First-principles data

* 2H-WS<sub>2</sub>, N<sub>S</sub>-Ta<sub>W</sub> associate, 2H phase, experimental lattice parameters, 0 charge state, Cs symmetry: r2SCAN average distance between the defect N atom and 2 neighboring W atoms 1.992 angstrom, total spin magnetic moment 0 Bohr magnetons